{"compound": "rhombohedral AuClCsRb", "space_group": "R3m, #160", "system": "Ba substituting for Rb (Ba_Rb), substituted fraction x = 1/7", "method": "DFT-r2SCAN", "lattice constant a [Å]": 4.828, "c lattice constant [Å]": 24.83, "average nearest-neighbor distance at the 6-coordinate dopant site [Å]": 3.190, "relative change in volume per atom [%]": -0.876}
{"compound": "monoclinic S2Se2SnV", "space_group": "P2/m, #10", "method": "rev-vdW-DF2", "mean layer spacing [Å]": 5.711}
{"compound": "SnGe2SiO8", "space_group": "Cmmm", "system": "neutral Li interstitial, 24-atom cell, from the pure elements", "method": "DFT-r2SCAN", "remark": "doubtful: it includes the strain energy of another functional's geometry", "formation enthalpy [eV]": 0.53}
{"compound": "tetragonal Ir2La2P3Pt2", "space_group": "I-4m2, #119", "system": "neutral Pt-site vacancy (V_Pt), 36-atom supercell, referenced to the pure elements", "method": "DFT-PBEsol", "remark": "doubtful: it relaxed to a cell whose proportions differ from the given one's by over 8%", "formation enthalpy [eV]": 1.73}